First-principles data

compound, symmetry, case, method, mean outward NN displacement Δr around the defect [Å], largest displacement of a host atom [Å]
Y3PtPd2In3, "P31m, no. 157", "neutral V_Pd, 27-site supercell", DFT (r2SCAN), 0.016, 0.043
ZrIrAs, "Imm2, no. 44", "neutral V_Zr (16-fold site), 24-site supercell", DFT (r2SCAN), -0.026, 0.111